When the etch step (*O)SiF3 + HCl(g) + H2O(g) → *OH + H2O(g) + SiClF3(g) (HCl breaking the last Si-O back bond, with H2O as the proton's relay; once the site has reacted with 1 HF) on hydroxylated α-quartz SiO2(0001) (9.7 geminal silanols/nm²) (in-plane cell area of 1.44 nm²) is calculated with transition-state theory on HSE06-D3(BJ)//r2SCAN+rVV10 with a CCSD(T) cluster correction (remark: r2SCAN+rVV10 missed its lab check on barriers; a proton is already shared or passed in the adsorbed state; the products lie above the transition state), the common logarithm of the rate coefficient in s⁻¹ for crossing the barrier from the adsorbed state at 25 °C is -12.4, the common logarithm of the rate coefficient in s⁻¹ for crossing the barrier from the adsorbed state at 250 °C is -2.2 and the common logarithm of the rate coefficient in s⁻¹ for crossing the barrier from the adsorbed state at 600 °C is 3.1.
We ran r2SCAN+rVV10 on SiH3Cl on clean CoSi2(111) with a Si-Co-Si trilayer termination (non-dissociative adsorption, θ = 0.91 nm⁻²) (remark: at best metastable, as a reacted form is lower in r2SCAN+rVV10) and found that its slab deformation energy is 0.00 eV, its adsorbate preparation energy is 0.00 eV, its interaction term of the adsorption energy, with adsorbate and surface in their deformed geometries is -0.29 eV, its change in nonlocal dispersion energy on adsorption is -0.20 eV, its ΔE_ZPE on adsorption is 0.01 eV and its largest harmonic wavenumber of the adsorbed species is 2249 cm-1.
When the band of the antisymmetric B-Cl stretch of Cl bonded to B (one mode per cell) at the reacting site after the step Si-H* + BCl3 → Si-BCl2* + HCl on 2×1-reconstructed (100) face of silicon with one hydrogen atom chemisorbed on every dimer atom (simulation cell of 1.2 nm²) is calculated with rev-vdW-DF2 (remark: not checked against measurements; the product may have lower forms), the infrared intensity I⊥ (per cell, field perpendicular to the surface plane) is 20 km/mol.
We ran transition-state theory on PBE0-D3(BJ) on the gas-phase reaction Zr(OiPr)4 + H2O → Zr(OH)(OiPr)3 + iPrOH (remark: not checked against measurements; the saddle lies below the separated products; a structure keeps a stray imaginary mode; the reactants first form a complex; the barrier from the reactants' complex may be much higher) and found that its log10(k_obs/s⁻¹) under pseudo-first-order conditions, 100 Pa co-reactant, 200 °C is 1.5, its log10(k_obs/s⁻¹) under pseudo-first-order conditions, 100 Pa co-reactant, 300 °C is 1.3 and its log10(k_obs/s⁻¹) under pseudo-first-order conditions, 100 Pa co-reactant, 400 °C is 1.2.